Compound & Space group & System & Theory & a-axis lattice thermal conductivity of a single 100 nm grain [W/mK] & Phonon thermal conductivity in the b direction inside one 100 nm grain [W/mK] & Lattice contribution to the thermal conductivity along c within one grain of size 100 nm [W/mK] \\
\hline
monoclinic CsAgTeS$_3$ & P2$_1$/c & T = 300 K & r²SCAN+rVV10 & 0.47 & 0.53 & 0.58 \\
Y4Al2O9 & P21/c & at 300 K & r2SCAN & 2.0 & 1.9 & 1.5 \\
monoclinic CaMnGe$_2$O$_6$ & C2/c & T = 300 K & r²SCAN+U & 3.2 & 2.6 & 4.8 \\
CdBeTe2 & I-42d & at 600 K & r²SCAN+rVV10 & 1.8 & 1.8 & 1.4 \\
triclinic CuU$_3$O$_{10}$ & P$\bar{1}$ & T = 300 K & r2SCAN & 3.1 & 2.7 & 3.3 \\
monoclinic Gd$_2$Si$_2$O$_7$ & P2$_1$/c & T = 300 K & r2SCAN & 3.0 & 2.9 & 3.2 \\
tetragonal Ba$_4$Zr$_3$O$_{10}$ & I4/mmm & T = 300 K & r2SCAN & 3.2 & 3.2 & 1.5 \\
GaScBa$_{2}$Se$_{5}$ & Cmc2$_{1}$ & 600 K & r²SCAN+rVV10 & 1.6 & 0.46 & 0.61 \\
orthorhombic MgZnPdO$_4$ & Imma & T = 300 K & r2SCAN & 11 & 13 & 8.7 \\
monoclinic MgZrSe$_3$ & P2$_1$/m & T = 300 K & r²SCAN+rVV10 & 1.0 & 2.7 & 1.5 \\
monoclinic Ca$_2$GaRuO$_6$ & P2$_1$/c & T = 300 K & r2SCAN & 4.8 & 4.8 & 5.2 \\
orthorhombic Ca$_2$BN$_2$H & Pnma & T = 600 K & r2SCAN & 1.5 & 3.1 & 1.3 \\